Computed values

| formula | space group | case | method | remark | result |
|---|---|---|---|---|---|
| Pt2NiAgCo8 | P2/m | on the lattice of Pt2NiAgCu8 | r²SCAN | - | mean density of states in a window of roughly ±0.4 eV centred on E_F 0.801 states/eV per atom; spin polarization near the Fermi level -69.54 %; largest on-site spin moment 2.085 Bohr magnetons |
| triclinic Co3FePd | P-1 | - | r²SCAN | - | mean density of states in a window of roughly ±0.4 eV centred on E_F 0.795 states/eV per atom; spin polarization near the Fermi level -68.58 %; largest on-site spin moment 2.970 Bohr magnetons |
| rhombohedral CsNa2Sb | R-3m | - | HSEsol | - | average volume per atom 37.3 Å³ per atom |
| Co2Pt3Ni2 | I4mm | - | HSE06 | - | mean density of states in a window of roughly ±0.2 eV centred on E_F 0.365 states/eV per atom; spin polarization near the Fermi level -34.32 %; largest on-site spin moment 2.370 Bohr magnetons |
| hexagonal KNaPRb | P63mc | - | r²SCAN | - | average volume per atom 32.1 Å³ per atom |
| triclinic C14H12F12I2N2 | P-1 | at 6 GPa | r2SCAN+D3(BJ) | doubtful | hole effective mass (harmonic mean over directions) 3.025 m₀ |
| orthorhombic CTaTi2 | Cmmm | - | TASK | - | reflectance R at λ = 589 nm 51.84 %; refractive index at a wavelength of 589 nm 3.225; k at 589 nm 2.989; refractive index at a wavelength of 193 nm 1.843; k at 193 nm 2.269 |
| rhombohedral NaScTe2 | R-3m | - | PBEsol | - | ΔH_f -1.18 eV/atom |
| triclinic Cl6InPd | P-1 | - | GAM | doubtful: the average over energy may be far from the value at the Fermi level itself, and can even change the other way | mean density of states in a window of roughly ±0.2 eV centred on E_F 0.631 states/eV per atom |
| monoclinic Co3Cu2Ru2 | C2/m | on the lattice of Co3Ni2Cu2 | PBEsol | - | mean NN distance 2.402 angstrom; Ru-site bond length averaged over the 12 nearest neighbours 2.490 angstrom |
| trigonal Ag4CuIn3 | P3m1 | - | PET-OMat-S (machine-learned potential) | - | frequency of the lowest Γ-point optical mode (negative values denote imaginary frequencies) 28.56 cm-1 |
| tetragonal Fe2O9Pb3Ru | P4/mmm | - | SevenNet-0 (machine-learned potential) | - | average volume per atom 12.7 Å³ per atom |
| trigonal S2Se4W3 | P3m1 | +1.5% uniaxial strain along [11-20] | HLE16 | - | CBM effective mass 0.53 m₀ |
| tetragonal Hf2Si | I4/mcm | -3% uniaxial strain along [100] | OFR2 | - | average volume per atom 17.9 Å³ per atom |
| CsNaInBi | R3m | - | HLE17 | doubtful | CBM effective mass 0.72 m₀ |
| monoclinic IrNi2PtSc2 | C2/c | +1.12% shear strain between [001] and [010] | r²SCAN | - | mean NN distance 2.584 angstrom; shortest Ni–neighbor distance in the first coordination shell 2.378 angstrom; longest Ni–neighbour distance in the first coordination sphere 3.053 angstrom |